* Sr2AuZn3 (#69), V_Au (q = 0), 36-atom host supercell, chemical potentials taken from the elemental phases: PET-OMat-S (machine-learned potential) energy of formation 1.80 eV